Computed values

O adatom on free-standing monolayer GaTe; rev-vdW-DF2 (remark: the same atoms are lower as another defect; not checked against measurements); formation energy for charge state q = 0, with O₂ gas as the source -0.82 eV
1T-HfSe₂ (monolayer, free-standing), defect: Sb adatom; rev-vdW-DF2 (remark: its spin or shape changed in this method; not checked against measurements); formation energy for q = 0 with μ_Sb = E(bulk Sb) 2.02 eV